Compound	Symmetry	Method	Remark	Energy of formation [eV per atom]
CrNZr₂	P6₃/mmc, No. 194	MACE-MPA-0 (machine-learned potential)	-	-0.59
Ba₂O₆TiZr	P4mm, No. 99	AM05	-	-3.35
MnFe2Pd3Ni6	Pmm2	DFT-r2SCAN	-	-0.15
BaNbO₆SrTi	F4̄3m, No. 216	SCAN	doubtful: it includes the strain energy of another functional's geometry	-3.30
PbSi5C4Ge2	R3	MACE-MPA-0 (machine-learned potential)	-	0.32
Mo₂ReS₈W	Pmm2, No. 25	optB88-vdW	doubtful: it includes the strain energy of another functional's geometry	-0.95
CaH₄Pb	Pmn2₁, No. 31	PBE+D3(BJ)	-	-0.10
AgAuMg₂	Fm3̄m, No. 225	DFT-PBEsol	-	-0.45
C₅Si₇	P3m1, No. 156	TPSS	doubtful: it includes the strain energy of another functional's geometry	0.04
Cu2ScAlO4	P-3m1	SevenNet-l3i5 (machine-learned potential)	-	-2.16
Ba₂CoHgO₄	P4/mmm, No. 123	DFT-PBEsol	-	-1.69
Au₂CuIS₃Te	Cm, No. 8	DFT-PBE	-	0.00